ScPdAl (P-62m)
functional: DFT-r2SCAN
formation energy: -0.88 eV per atom

U2ONS2 (P-4m2, no. 115)
functional: r2SCAN+rVV10
formation energy: -2.29 eV per atom

IrOs2Hf3 (P-3m1, no. 164)
functional: DFT-r2SCAN
formation energy: -0.80 eV per atom

LiNbO3-type FeScO3 (R3c)
functional: r2SCAN+U+rVV10
formation energy: -2.80 eV per atom

Gd4BiO4Cl (Cmmm)
functional: r2SCAN+rVV10
formation energy: -3.16 eV per atom

IrSCl (P63mc)
functional: r2SCAN+rVV10
formation energy: -0.58 eV per atom

WMnF5 (Amm2, no. 38)
functional: r2SCAN+U
formation energy: -2.61 eV per atom

OsUKO6 (F-43m, no. 216)
functional: r2SCAN+U
formation energy: -2.25 eV per atom